{"formula": "hexagonal CuPt", "sg": "P-6m2", "xc": "PBE", "density of states within about 0.2 eV of the Fermi level [states/eV per atom]": 0.426, "mean Fermi velocity [10⁵ m/s]": 7.429, "Drude plasma energy (mean over directions) [eV]": 6.825, "Drude plasma energy (in the basal plane) [eV]": 7.578, "Drude plasma energy (along c) [eV]": 4.989, "resistivity times mean free path, ρλ (mean over directions) [10⁻¹⁶ Ω m²]": 8.205}
{"formula": "rhombohedral NiCoRu2Ge4", "sg": "R-3m", "xc": "WC", "density of states within about 0.2 eV of the Fermi level [states/eV per atom]": 0.788}
{"formula": "orthorhombic ordered LiCaSb0.5As0.5", "sg": "Pmm2", "case": "uniaxial strain ∥ [100]: +1.2%", "xc": "PBE", "density of states within about 0.2 eV of the Fermi level [states/eV per atom]": 0.156, "energy relative to the unstrained cell [meV/atom]": 0.482, "uniaxial stress, positive in tension [GPa]": 0.778}
{"formula": "orthorhombic NbWTa", "sg": "Amm2", "xc": "LDA", "density of states within about 0.2 eV of the Fermi level [states/eV per atom]": 0.970}
{"formula": "1T-NbSe2", "xc": "GFN1-xTB (tight binding)", "density of states within about 0.2 eV of the Fermi level [states/eV per atom]": 1.209, "mean Fermi velocity [10⁵ m/s]": 2.057}
{"formula": "delta-WN", "sg": "P-6m2", "xc": "LDA (VWN)+SOC", "density of states within about 0.2 eV of the Fermi level [states/eV per atom]": 0.521, "mean Fermi velocity [10⁵ m/s]": 6.685}
{"formula": "ScAlP2", "sg": "R-3m", "xc": "PBE", "density of states within about 0.2 eV of the Fermi level [states/eV per atom]": 0.137}
{"formula": "trigonal InCuCo2", "sg": "P3m1", "case": "in the unit cell of Co2CuAl", "xc": "RPBE", "density of states within about 0.2 eV of the Fermi level [states/eV per atom]": 0.739, "largest spin moment on one atom [μB]": 1.685}